HfAg₃S₄ [P-43m], neutral vacant hafnium site, pure-element reservoirs, 32-atom supercell / r2SCAN+SOC (remark: doubtful: it includes the strain energy of another functional's geometry) / formation energy 8.18 eV
Pt2NiCuAl2 [R3m], neutral Al vacancy (site 1 of 2), 24-atom cell, from the pure elements / PET-OMat-S (machine-learned potential) / formation energy 2.91 eV
GaAlNAs [P2221], neutral Ga vacancy, 32-atom cell, from the pure elements / HSE06 hybrid DFT (remark: doubtful: it includes the strain energy of another functional's geometry) / formation energy 1.36 eV
La2AgAu3Sn4 [P-4m2], neutral Au vacancy (4-fold site), 30-atom cell, from the pure elements / DFT (PBEsol) / formation energy 1.10 eV
Mg₂CdZn₃S₆ [Cm], neutral cadmium-on-magnesium antisite defect (site 2 of 2), pure-element reservoirs, 24-atom supercell / HSE06 hybrid DFT / formation energy 1.66 eV
Ti₃IrRhIn₃ [P-6], neutral rhodium-on-indium antisite defect, pure-element reservoirs, 24-atom supercell / MACE-MPA-0 (machine-learned potential) / formation energy -0.57 eV
Ba2PdAu6Si [R-3m], neutral Pd-on-Au antisite, 30-atom cell, from the pure elements / r2SCAN+D3(BJ)-ATM / formation energy -0.19 eV
BaZnCl₄ [Pbcn], neutral native chlorine interstitial, pure-element reservoirs, 24-atom supercell / SOGGA (remark: doubtful: it includes the strain energy of another functional's geometry) / formation energy 0.80 eV
TiMo₃Se₂Te₆ [P3m1], neutral vacant selenium site (next to 3 Ti), pure-element reservoirs, 36-atom supercell / HSE06 hybrid DFT (remark: doubtful: it includes the strain energy of another functional's geometry) / formation energy 1.19 eV
V₅Ga₂C₃ [R-3m], neutral vacant vanadium site (site 3 of 3), pure-element reservoirs, 40-atom supercell / MACE-MPA-0 (machine-learned potential) / formation energy 3.37 eV
TaW₃S₈ [Imm2], neutral vacant tungsten site (site 1 of 2), pure-element reservoirs, 24-atom supercell / r2SCAN meta-GGA (remark: doubtful: it includes the strain energy of another functional's geometry) / formation energy 6.10 eV
ScZrRu2 [Fm-3m], neutral Ru-on-Zr antisite, 32-atom cell, from the pure elements / r2SCAN meta-GGA / formation energy 2.60 eV
In₂GaAsSb₂ [I-4m2], neutral vacant antimony site, pure-element reservoirs, 30-atom supercell / DFT (PBEsol) (remark: doubtful) / formation energy 2.19 eV
RbTlBr3 [R-3], neutral Tl vacancy (site 2 of 2), 40-atom cell, from the pure elements / vdW-DF2 (remark: doubtful: it includes the strain energy of another functional's geometry) / formation energy 1.72 eV
InAl4N5 [Imm2], neutral Al vacancy (site 1 of 2), 50-atom cell, from the pure elements / r2SCAN+D3(BJ)-ATM (remark: doubtful: it includes the strain energy of another functional's geometry) / formation energy 9.61 eV
Pb₄SSe₃ [P4/mmm], neutral native selenium interstitial, pure-element reservoirs, 32-atom supercell / DFT (PBEsol) / formation energy 1.52 eV
Ag₁₂Zn₃Al [P4/mmm], neutral aluminum-on-silver antisite defect (site 5 of 5), pure-element reservoirs, 32-atom supercell / DFT (PBEsol) (remark: doubtful) / formation energy -0.21 eV
Pd₄Zn₂GaSn [P4/mmm], neutral gallium-on-zinc antisite defect (14-fold site), pure-element reservoirs, 32-atom supercell / HSE06 hybrid DFT (remark: doubtful: it includes the strain energy of another functional's geometry) / formation energy 0.15 eV
CoCu₂Al₄ [R-3m], neutral oxygen interstitial, pure-element reservoirs, 28-atom supercell / r2SCAN meta-GGA / formation energy -2.95 eV
Mn₃GaVSe₈ [R3m], neutral vacant selenium site (next to 1 Ga, 2 Mn and 1 V), pure-element reservoirs, 26-atom supercell / r2SCAN meta-GGA (remark: doubtful) / formation energy 1.92 eV
In₂Al₅P₄Sb₃ [Cm], neutral phosphorus-on-antimony antisite defect (next to 3 Al and 1 In), pure-element reservoirs, 70-atom supercell / DFT (PBEsol) / formation energy -0.76 eV
PtNi3GeSi3 [R3], neutral Si vacancy, 32-atom cell, from the pure elements / vdW-DF-cx (remark: doubtful: it includes the strain energy of another functional's geometry) / formation energy -0.56 eV
double perovskite Ca₂AlNbO₆, neutral native oxygen interstitial, pure-element reservoirs, 40-atom supercell / r2SCAN meta-GGA / formation energy 1.74 eV
ScVP₂O₈ [C2/m], neutral native vanadium interstitial, pure-element reservoirs, 36-atom supercell / HSE06 hybrid DFT (remark: doubtful: it includes the strain energy of another functional's geometry) / formation energy -0.26 eV